Calculated properties

ωB97M-V//ωB97X-D3(BJ) gives gaseous RuCl2(NH2)⁻ (triplet, anion of: amidodichlororuthenium) an electronic spin-state splitting E_quintet − E_triplet of 0.21 eV. rev-vdW-DF2 predicts that SiHF2* on Si-terminated NbSi2(10-12) (remark: this method missed its lab check) has a formation energy taking HF(g), SiH4(g) and H2(g) as reference states of -3.18 eV. r2SCAN with semicore states predicts that an O atom (bonded to 1 In and 2 Ga at 1.83 to 2.23 Å) in InGaZnO4 (amorphous, low density, 5.53 g/cm³) (pristine, quenched model 8) (remark: such values missed their lab check; a learned potential made the glass) has a ¹⁷O NMR quadrupolar coupling parameter C_Q of 5.68 MHz. PBEsol ΔSCF on r2SCAN+rVV10 geometries gives a surface Ru atom (bonded to 9 Ru, and to S of the adsorbate; level with the adsorbate-free surface's top heavy atom; one of 2 alike) beside reacted MeSH (split into CH3S (on Ru) and H (on Ru)) on uncovered (0001) face of ruthenium (coverage = 0.99/nm2) (remark: its lab check passed, but had no case like this; other products may be lower) a Ru 3d5/2 core-level binding energy (CLBE, Fermi-level reference, aligned to one measured peak) of 279.73 eV and a Ru 3d5/2 BE shift from the substrate signal of -0.26 eV. r2SCAN gives F on O's site in amorphous In-Ga-Zn oxide (In:Ga:Zn = 1:3:6) (charge +1, as a fluoride ion, with F bonded to Ga at 1.86 Å, Zn at 2.02 Å, Zn at 2.34 Å) (remark: a learned potential made the glass; a lower form of another sort isn't counted) a highest harmonic vibrational frequency of the defect atoms (host fixed) of 471 cm-1 and a Bader charge of that F of -0.79 e. rev-vdW-DF2 gives scission of surface-bound CCHCHCHC into surface-bound CHCHCHC and a carbon adatom on Ir(111) (remark: this method missed its lab check) a barrier height from the adsorbed reactant to the transition state of 1.66 eV. r2SCAN + a Boltzmann size-effect model gives tetragonal CaCu2Ge2 (I4/mmm) (J ⟂ [010] within the (101) surface plane, single crystal, Fuchs-Sondheimer-type diffuse surfaces with p = 0) (remark: not checked against measurements; its bulk resistivity comes from a calculation that missed its lab check) a resistivity at 295 K for a film thickness of 5 nm of 16.8 uOhm cm, a resistivity at 295 K for a film thickness of 10 nm of 12.4 uOhm cm and a resistivity at 295 K for a film thickness of 20 nm of 10.1 uOhm cm. r2SCAN on r2SCAN+rVV10 geometries gives a C atom (bonded to 3 H and N; one of 3 alike) of intact adsorbed NMe3 on surface of dried amorphous SiO2, with exposed Si atoms under strain and 1.4 free OH per square nanometre (coverage = 0.69/nm2) (remark: one small patch, and a learned potential made the glass; the surface is metastable, as it has a lower form) a ground-state QTAIM charge of C of 0.26 e, a final-state Bader charge of C, including the core-hole charge of -0.81 e, an adsorbate Bader electron gain in the core-hole state (overstates charge transfer) of 0.10 and a range of initial-state C 1s core-level shifts among like atoms (max − min) of 0.18 eV. RPBE//r2SCAN+rVV10 gives the reaction Si2H6(g) → SiH3* + SiH3* (dissociative adsorption) at two bonded surface atoms (bare Si and bare Si) on otherwise H-passivated Si(110) surface (in-plane supercell area 1.25 nm²) (remark: r2SCAN+rVV10 missed its lab check on barriers) an Ea from the adsorbed state of 0.45 eV, an energy of the transition state above the separated reactants of 0.63 eV, a reverse barrier height Eb,rev of 2.14 eV and a maximum uphill energy along the reaction pathway, from any state to any later one of 0.63 eV. scalar-relativistic MP2 gives an isolated pair of neutral Ga and Rb atoms (lowest electronic state found, relative to the separate atoms) (remark: not checked against measurements) an interaction energy at a separation of 2.6 Å of 0.264 eV and an interaction energy at a separation of 2.8 Å of 0.004 eV. HSE06-D3(BJ)//r2SCAN+rVV10 gives the reaction C-H* + SiMe3(NMe2) → C-SiMe3* + HNMe2 (ligand exchange on a hydrogen-ended surface) on diamond(111), with one H on each top C atom (in-plane supercell area 0.88 nm²) (remark: not checked against measurements) an adsorption energy before reaction (negative if bound) of -0.53 eV, a ΔE_rxn from the separated reactants to the separated products of 1.33 eV, a reaction energy to the adsorbed product state, referenced to the separated reactants, before desorption of 0.95 eV and an energy of desorption of the gaseous product of 0.38 eV. RPBE on rescaled r2SCAN geometries gives the B interstitial in cubic titanium mononitride (Fm-3m) (competing low-energy geometry, B–N coordination number 4, d(B–nearest ideal N site) = 1.84 Å) (remark: not checked against measurements) an energy relative to the most stable r2SCAN site (B with 3 N and 1 Ti neighbors) excluding zero-point energy of 0.01 eV. ωB97M-V//ωB97X-D3(BJ) predicts that the gas-phase dissociative ionization e⁻ + Ru(PhEt)(dmbd) → Ru(dmbd) + PhEt⁺ + 2 e⁻ (PhEt: ethylbenzene, dmbd: 2,3-dimethylbutadiene) (remark: not checked against measurements) has a 0 K thermochemical limit for the reaction of 11.70 eV. ωB97M-V//ωB97X-D3(BJ) predicts that the gas-phase dissociative ionization e⁻ + AlCl(NMe2) → Al(NMe2)⁺ + Cl + 2 e⁻ (remark: not checked against measurements) has a 0 K thermochemical limit for the reaction of 10.90 eV. r2SCAN with a full core hole predicts that an O atom (of a hydroxyl; neighbours Zn at 2.01 Å (which has 4 O), In at 2.17 Å (5 O), In at 2.30 Å (6 O); H at 1.002 Å; 1.0 Å from the defect) at interstitial H (charge +1; as a hydroxyl; nearest metals Zn at 2.2 Å, Ga at 2.5 Å, In at 2.7 Å, In at 2.7 Å and In at 2.7 Å) in amorphous In-Ga-Zn oxide (In:Ga:Zn = 5:1:3) (remark: such values missed their lab check; a learned potential made the glass; the structure isn't a minimum in HSE06) has an O K-edge absorption onset shift relative to the same atom without the defect of 2.13 eV and an O K-edge absorption centroid shift relative to the same atom without the defect of 0.83 eV. scalar-relativistic PBE0 predicts that the isolated neutral Rb–Lu diatomic system (lowest-energy electronic solution found, vs. two non-interacting atoms) (remark: not checked against measurements) has an interaction energy at a separation of 2.4 Å of 1.842 eV, an interaction energy at a separation of 2.6 Å of 0.979 eV, an interaction energy at a separation of 2.8 Å of 0.475 eV, an interaction energy at a separation of 3 Å of 0.190 eV and an interaction energy at a separation of 3.25 Å of 0.038 eV.